First-principles data

crystal  space group  functional  static dielectric constant ε0
RbK4AuSb2  R-3m, no. 166  DFT (r2SCAN)  12.5